crystal & symmetry & functional & result \\
\hline
UTc3C & Pm-3m, No. 221 & PBEsol & magnetic moment 0.00 μB/atom \\
CrOsAs4 & P2/m, No. 10 & r2SCAN & average volume per atom 17.4 Å³/atom \\
Cd3O2Cl2 & P21/c & r2SCAN+rVV10 & ρ 5.73 g/cm3; E_compound − E_competing phases 4 meV atom⁻¹; cohesive energy 3.12 eV atom⁻¹ \\
PdSiS & Pca21 & r2SCAN & E_f -0.57 eV atom⁻¹ \\
AgMgAuO4 & Imma, No. 74 & r2SCAN & ρ 6.64 g/cm3; cohesive energy 3.61 eV atom⁻¹ \\
CaAu2Cl4 & I4/mcm, No. 140 & HSE06, of the electrons alone, at long wavelengths & birefringence magnitude 0.214; n 1.911 \\
Zr2Re & I4/mmm, No. 139 & r2SCAN & average volume per atom 20.0 Å³/atom \\
BaTaVO6 & Pc, No. 7 & r2SCAN & average volume per atom 13.2 Å³/atom \\
KNa2Nb2O2(PO4)3 & Cc & r2SCAN & ρ 3.45 g/cm3; cohesive energy 5.57 eV atom⁻¹ \\
NaSbP2S6 & P2_1, No. 4 & HSE06 & calculated lowest direct bandgap 3.03 eV; calculated band gap with SOC 2.85 eV \\
KCuCdS2 & I-4m2, No. 119 & r2SCAN & E_f -0.79 eV atom⁻¹ \\
Mg2Cu & Fddd, No. 70 & r2SCAN+rVV10, for the best-conducting or the mean polarisation & lowest plasmon resonance energy (max-conductivity or avg. polarization) 11.36 eV \\